DFT results

yttrium fluoride (YF₃) (space group P-3m1, No. 164), (10-10) facet, 17.0 Å film
functional: PBE0@PBE
computed energy gap: 10.20 eV

tungsten molybdenum telluride (WMoTe₄), point defect P_Te (site 2 of 4) in a sheet, 12.5% P
functional: r2SCAN
remark: doubtful
density of electronic states g(E) within roughly 0.4 eV on either side of the Fermi level: 0.277 states/eV per atom

indium aluminum phosphide (InAl₂P₃) (space group P3m1, No. 156), (11-20) facet, 5.9 Å film
functional: PBE+D3
E_vac − E_VBM: 5.64 eV

GaAlN2 (space group Pmc21), (010) surface, 5.5 Å film
functional: PBE
computed direct band gap: 2.389 eV

zirconium titanate (ZrTiO₄) (space group C2/m, No. 12), (001) facet, 13.0 Å film
functional: rigid-ion Morse (force field)
surface energy per unit area: 1.06 J/m^2

Ni4As3Bi (space group Imm2)
functional: PBEsol
E_form: -0.25 eV atom⁻¹

PtNi₂CuAl₆ intermetallic (space group P3m1, No. 156), (11-20) facet, 8.2 Å film
functional: r2SCAN
density of electronic states g(E) within roughly 0.2 eV on either side of the Fermi level: 0.364 states/eV per atom

Cd₈SSeTe₆ (space group Pmm2, No. 25), neutral point defect V_Cd (next to 1 Se and 3 Te), 32-atom cell, from the pure elements
functional: PBE+D4
remark: doubtful: it includes the strain energy of another functional's geometry
E_f: 2.83 eV

copper chromium disulfide (CuCrS₂) (space group R3m, No. 160), (11-20) facet, 5.2 Å film
functional: LDA
largest atomic spin magnetic moment: 3.439 Bohr magnetons

β-Ge3N4 (space group P63/m), (0001) surface, 7.7 Å film
functional: PBE0@PBE
E_vac − E_CBM: 4.26 eV

Mn₂SiGe (100) surface (space group P2₁, No. 4), 13.8 Å film
functional: LDA
density of electronic states g(E) within roughly 0.2 eV on either side of the Fermi level: 0.747 states/eV per atom
spin polarization near the Fermi level: -24.38 %
largest atomic spin magnetic moment: 2.679 Bohr magnetons

CoNiAl₂ intermetallic (space group P2₁, No. 4), (001) facet, 13.7 Å film
functional: r2SCAN
density of electronic states g(E) within roughly 0.2 eV on either side of the Fermi level: 0.636 states/eV per atom

SrCaSi4 (space group P2/c)
functional: PBE
remark: doubtful: it includes the strain energy of another functional's geometry
E_form: -0.41 eV atom⁻¹

tungsten molybdenum oxide (WMoO₆) (space group Pc, No. 7), neutral point defect V_O (site 1 of 6), 32-atom cell
functional: PBE
computed largest spacing between adjacent energy levels near the Fermi level: 1.055 eV
computed HOMO-LUMO gap: 0.000 eV

calcium niobium oxide (Ca₃NbO₄) (space group Pm-3m, No. 221)
functional: r2SCAN+SOC
density of electronic states g(E) within roughly 0.4 eV on either side of the Fermi level: 0.399 states/eV per atom

SnSi2O6 (space group C2/c)
functional: PET-OMat-S (machine-learned potential)
atomic volume: 12.6 Å3/atom

AgAl5 (space group C2/m), (100) surface, 7.1 Å film
functional: PBE
⟨d_NN⟩: 2.846 Å
slab thickness between the outermost nuclei: 4.846 Å
minimum distance between any two atoms: 2.843 Å

molybdenum antimonide (Mo₃Sb₇) (space group Im-3m, No. 229), point defect Sn_Sb (7-fold site), 1 in 28
functional: LDA
remark: doubtful
density of electronic states g(E) within roughly 0.4 eV on either side of the Fermi level: 0.744 states/eV per atom

MgZnGe₄O₁₀ (space group Amm2, No. 38), neutral point defect V_O (site 6 of 6), 48-atom cell
functional: r2SCAN
mean radial shift ⟨Δr⟩ of the defect's first neighbours (negative if inward): 0.064 Å
largest atomic shift in the host crystal: 0.782 Å

Ge₂Si₃C₃Sn₂ (space group R3m, No. 160)
functional: r2SCAN
density of electronic states g(E) within roughly 0.2 eV on either side of the Fermi level: 0.093 states/eV per atom

cesium rubidium hydride (CsRb₃H₄) (space group Pm-3m, No. 221)
functional: r2SCAN
conduction-band effective mass: 0.49 m₀

lithium barium nitride (Li₄BaN₂) (space group I4₁/amd, No. 141), (110) facet, 6.8 Å film
functional: PBEsol
workfunction: 2.75 eV

alpha-tin selenide, 2D form, 2 layers
functional: rev-vdW-DF2
⟨d_NN⟩: 2.746 Å
thickness between the outermost atoms: 8.742 Å
average interlayer distance d: 5.817 Å

Hf₃Si₃N₈ (space group C2, No. 5)
functional: PBEsol
E_form: -1.35 eV atom⁻¹

InSn intermetallic (space group C2/m, No. 12), (010) facet, 6.8 Å film
functional: PBEsol
surface energy per unit area: 0.43 J/m^2

CuS2 (space group Pa-3), Se substituting for S, 6.25% Se
functional: PBEsol
density of electronic states g(E) within roughly 0.4 eV on either side of the Fermi level: 0.497 states/eV per atom

hexagonal close-packed silver (11-20) surface, 4.3 Å film
functional: PBE
workfunction: 4.32 eV
experimental value: Ag (Fm-3m): work function = 4.26 eV (pure bulk)

Si₂GeN₄ (010) surface (space group P2₁/m, No. 11), 7.4 Å film
functional: HSE06
computed direct band gap: 2.297 eV

magnesium zinc oxide (MgZnO₂), slab model of the (001) surface, about 11 Å thick
functional: WC
E_vac − E_CBM: 3.10 eV

GeBiSb3Te7 (space group P3m1), neutral Sb-on-Te antisite (site 7 of 7), 36-atom cell
functional: rev-vdW-DF2
mean radial shift ⟨Δr⟩ of the defect's first neighbours (negative if inward): -0.115 Å
largest atomic shift in the host crystal: 0.119 Å

calcium magnesium cadmium fluoride (Ca₂MgCdF₈) (space group Pmm2, No. 25)
functional: PBEsol
conduction-band effective mass: 0.61 m₀

cadmium sulfide (CdS) (space group P6₃/mmc, No. 194), (10-10) facet, 6.6 Å film
functional: PBEsol
E_vac − E_CBM: 4.78 eV
experimental value: CdS (P63mc): electron affinity = 4.5 eV